* orthorhombic ordered WGe0.5Si1.5(010) (Amm2), 6.9 Å film: PW91 electron work function 4.50 eV
* Cu (Fm-3m), (110) surface, 5.0 Å film: DFT (PBEsol) electron work function 4.59 eV; vs expt.: work function = 4.5 eV (single crystal, (110) face, angle-resolved photoemission)
* tetragonal Nb3Ga2(100) (P4/mbm), 10.4 Å film: DFT (PBE) electron work function 4.21 eV
* tetragonal TiWO4(001) (P-421m), 11.6 Å film: DFT (PBE) electron work function 3.87 eV
* monoclinic PdNi5(100) (C2/m), 3.8 Å film: r2SCAN meta-GGA electron work function 4.22 eV
* LiOsO3 (R-3c), (11-20) surface, 7.6 Å film: DFT (PBE) electron work function 5.31 eV
* trigonal Sn3CGe2(11-20) (P3m1), 6.2 Å film: r2SCAN meta-GGA electron work function 4.57 eV
* fcc Ca (Fm-3m), (110) surface, 13.5 Å film: DFT (PBEsol) electron work function 2.83 eV; vs expt.: Ca (fcc, Fm-3m): work function = 2.9 eV
* MnSb4 (C2/m), (110) surface, 7.9 Å film: DFT (PBE) electron work function 4.54 eV
* LaAl3, (0001) slab, about 9 Å thick: DFT (PBEsol) electron work function 3.28 eV
* L12 LaPd3(111), 9.6 Å film: r2SCAN meta-GGA electron work function 3.50 eV
* rhombohedral ordered Hf0.5Zr0.5N(10-10) (R-3m), 4.6 Å film: DFT (PBEsol) electron work function 3.88 eV
* orthorhombic CoFe(001) (Imma), 7.9 Å film: DFT (PBEsol) electron work function 5.00 eV
* Ge3SSeTe, Ga_Ge defect (next to 3 Se) in a sheet, 1 in 12: DFT-LDA (remark: doubtful) electron work function 5.91 eV
* orthorhombic PtSi (Pnma), (100) surface, 14.0 Å film: DFT (PBEsol) electron work function 5.07 eV; vs expt.: PtSi (Pnma): work function = 5.4 eV (300 K)
* monoclinic Ni3In2Bi2(001) (C2/m), 5.1 Å film: vdW-DF-C09 electron work function 4.06 eV
* tetragonal FeCl2(100) (P42/mnm), 5.9 Å film: DFT (PBE) (remark: not the ground state) electron work function 5.58 eV
* orthorhombic Ca3GaAl2Sb(100) (Imm2), 4.3 Å film: DFT (PBE) electron work function 3.58 eV
* tetragonal PdAu(100) (P4/nmm), 8.6 Å film: DFT-LDA electron work function 5.41 eV
* rhombohedral RhPt(11-20) (R-3m), 5.5 Å film: DFT (PBE) electron work function 5.11 eV
* Pb, (0001) film, about 15 Å thick, with Sn for the outermost Pb: DFT (PBEsol) electron work function 4.04 eV
* WC-type NbN(11-20) (P-6m2), 13.3 Å film: AM05 electron work function 4.09 eV; vs expt.: NbN (phase not stated): work function = 3.92 eV
* BN, O substituting for N in a sheet, 1 in 16: DFT (PBE) electron work function 1.29 eV
* monoclinic TaSnS3Se (Pm), nanosheet, 2 layers: r2SCAN+D3(BJ) (remark: doubtful) electron work function 5.40 eV